formula; system; theory; remark; largest oxygen shift from the ideal position [Å]
SrTiO3/SrHfO3 superlattice (perovskite structure, (110) orientation); alternating blocks of 3 and 1 cation layers, unstressed cell, SG P21; r2SCAN+rVV10; not checked against measurements; 0.40